Calculated properties

r²SCAN predicts that GeSi2O6 (C2) has an E<sub>ST</sub> (hole) of 0.77 eV and a hole polaron level above the VBM of 2.17 eV.

r2SCAN+rVV10 gives K3BrCl2 (I4/mmm) an E<sub>ST</sub> (hole) of 0.70 eV, a hole polaron level above the VBM of 2.29 eV and a self-trapped hole (STH) migration energy of 0.22 eV.

r²SCAN gives Na<sub>2</sub>ScO<sub>2</sub>F (#164) an E<sub>ST</sub> (hole) of 0.49 eV and a hole polaron level above the VBM of 1.53 eV.

r2SCAN+rVV10 gives boehmite (AlO(OH)) (#36) an E<sub>ST</sub> (hole) of 0.70 eV and a hole polaron level above the VBM of 2.91 eV.

r2SCAN+rVV10 gives delafossite CuAlO<sub>2</sub> (#166) (remark: no self-trapped carrier was found) an E<sub>ST</sub> (hole) of 0.00 eV.

r²SCAN gives YSc(PO4)2 (I-4m2) an E<sub>ST</sub> (hole) of 0.56 eV and a hole polaron level above the VBM of 1.74 eV.

r²SCAN gives the potassium strontium tantalum oxide K<sub>2</sub>SrTa<sub>2</sub>O<sub>7</sub> (#139) an E<sub>ST</sub> (hole) of 0.68 eV and a hole polaron level above the VBM of 1.96 eV.

r²SCAN gives the cesium lithium tungsten oxide CsLiWO<sub>4</sub> (#9) an E<sub>ST</sub> (hole) of 0.69 eV and a hole polaron level above the VBM of 1.69 eV.

r2SCAN+rVV10 gives the cesium lithium chloride CsLiCl<sub>2</sub> (#129) an E<sub>ST</sub> (hole) of 1.20 eV and a hole polaron level above the VBM of 3.24 eV.

r²SCAN predicts that scheelite-type KTcO<sub>4</sub> (#88) has an E<sub>ST</sub> (hole) of 0.74 eV and a hole polaron level above the VBM of 2.13 eV.

r²SCAN predicts that the barium bismuth indium oxide Ba<sub>2</sub>BiInO<sub>6</sub> (#148) has an E<sub>ST</sub> (hole) of 0.19 eV and a hole polaron level above the VBM of 0.85 eV.

r²SCAN gives Na<sub>5</sub>ICl<sub>4</sub> (#87) an E<sub>ST</sub> (hole) of 1.01 eV and a hole polaron level above the VBM of 2.66 eV.

r2SCAN+rVV10 gives LiGeBr3 (R-3) an E<sub>ST</sub> (hole) of 0.51 eV and a hole polaron level above the VBM of 1.42 eV.

r²SCAN gives hexagonal Y<sub>2</sub>O<sub>2</sub>S (remark: no self-trapped carrier was found) an E<sub>ST</sub> (hole) of 0.00 eV.

r²SCAN predicts that rhombohedral LaAlO3 (R-3c) has an E<sub>ST</sub> (hole) of 0.35 eV and a hole polaron level above the VBM of 1.19 eV.

r²SCAN gives alpha-BiB<sub>3</sub>O<sub>6</sub> (#5) an E<sub>ST</sub> (hole) of 0.52 eV and a hole polaron level above the VBM of 2.02 eV.